Simulation summary

[r²SCAN-D4//ωB97X-D3(BJ)] gas-phase reaction Ru(C2H5)Cp(CO)2 + SiH(OSiH3)3 → RuH(C2H5)(CO)2 + Si(OSiH3)3(cyclo[CHCHCHCHCH]), second reactant: a molecular model of a hydride; surface modeled: silica (remark: not checked against measurements): activation enthalpy at 298 K relative to the separated reactants on the singlet surface = 168.7 kJ mol⁻¹
[r²SCAN+rVV10//rev-vdW-DF2] conversion of the ethyl ligand to ethylidene, Ru(C2H5)Cp(CO)2* → Ru(CH3CH)Cp(CO)2* + H*, on Ru(10-15) bearing 8.9 NH per nm², slab area 1.69 × 10⁻¹⁴ cm² per cell (remark: the same calculation in rev-vdW-DF2 missed its lab check on clean surfaces' barriers): activation energy from the adsorbed reactant = 0.04 eV, energy of the activated complex relative to the reactant in the gas phase = -2.01 eV